DFT results

| compound | case | method | remark | A_iso(⁵⁷Fe) [MHz] | ⁵⁷Fe dipolar hyperfine parameter A_dip (A∥ = A_iso + 2A_dip) [MHz] |
|---|---|---|---|---|---|
| wurtzite gallium(III) nitride | interstitial Fe, charge +2, spin 2, about Cs symmetry, nucleus: Fe with 3 N at 1.93 to 2.08 Å and 6 Ga at 2.31 to 2.60 Å, part of the defect and with the most spin | DD-PBE0 on HSE06 geometries | transition-metal guests' couplings missed their lab check; the orbital term is left out, and may be large | -14.7 | 5.02 |
| diamond cubic silicon | B on a lattice site paired with interstitial Fe, charge 0, spin 3/2, about C3v symmetry, nucleus: Fe with 1 B at 2.26 Å and 9 Si at 2.40 to 2.81 Å, part of the defect and with the most spin | r2SCAN on HSE06 geometries | transition-metal guests' couplings missed their lab check; the orbital term is left out, and may be large | -10.5 | 2.12 |